crystal  symmetry  system  functional  result
ScPd6Sn2 (10-10)  P-62m  12.9 Å thick  r2SCAN+SOC  N(E) within ~0.2 eV of EF 0.368 states/eV per atom
CoNi2Al2  I4/mmm  -  PBEsol+DMFT  largest paramagnetic-state d-shell local moment at long times 0.090 μB; largest instantaneous d-shell magnetic moment 1.319 μB; quasiparticle mass renormalisation 1.389
Au6AgSn5  Pm  neutral Sn vacancy (site 1 of 5), 24-atom cell, from the pure elements  PET-OMat-S (machine-learned potential)  E_f 0.99 eV
Cs2AgPbBrCl5  I4  -  DFT (LDA)  N(E) within ~0.4 eV of EF 0.129 states/eV per atom; mixing enthalpy with respect to I4/m Cs2AgPbCl6 and I4/m Cs2AgPbBr6 3.297 meV atom⁻¹